| Formula | Symmetry | Theory | Result |
|---|---|---|---|
| Ag5PTe2S4 | Amm2 | r2SCAN | energy of formation -0.14 eV per atom |
| CaAgTi(PO4)3 | R3c | r2SCAN | volume 13.2 Å³ per atom |
| MgNiCuGa | F-43m | r2SCAN | energy of formation -0.22 eV per atom |
| C15H12F2N4O | P-1 | r2SCAN+rVV10 | electrons per atom (filled shells, N 2p) 3.4; band centre from the valence band top (filled shells, N 2p) -5.31 eV; electrons per atom (filled shells, F 2p) 5.3; band centre from the valence band top (filled shells, F 2p) -6.30 eV |
| YS2Br2 | P-1 | r2SCAN+rVV10 shifted to the HSE06 gap | refractive index at 589 nm (at 30° from b) 2.03; refractive index at 589 nm (at 25° from a) 2.20; refractive index at 589 nm (at 37° from c) 2.45 |
| Cu6Ga | R-3 | r2SCAN | resistivity times mean free path along worst axis 8.18 ×10⁻¹⁶ Ω m² |
| CeSeCl | P2_1/c | r2SCAN+rVV10 | electron mass (at 12° from [10−1]) 17 m_e; electron mass (at 14° from [101]) 32 m_e |
| Mg2Ti | P-3m1 | r2SCAN | mean Bader charge (Mg) 0.76 e; mean Bader charge (Ti) -0.46 e |
| Ba2Pd3CuGa4 | P-4m2 | r2SCAN | width of hyperbolic range 0.00 eV; mean interband ε2 from 800 to 2500 nm 39 |
| stannic selenite (Sn(SeO3)2) | P2_1/c | r2SCAN shifted to the HSE06 gap | onset of direct absorption at 1 per μm 5.31 eV; calculated onset above band gap 0.36 eV; onset of direct absorption at 10 per μm 5.62 eV; direct absorption at 589 nm 0.00 per μm; efficiency of an ideal solar cell 0.5 μm thick by direct absorption 0.0 % |
| Hf4ZnGa10Al | P4mm | r2SCAN | reflectance (450 nm) 61 %; reflectance (550 nm) 60 %; reflectance (633 nm) 59 %; reflectance (650 nm) 59 % |
| Mn4Rh2As3 | Amm2 | r2SCAN | log moment slope with log volume 0.67; hydrostatic bulk modulus 110 GPa |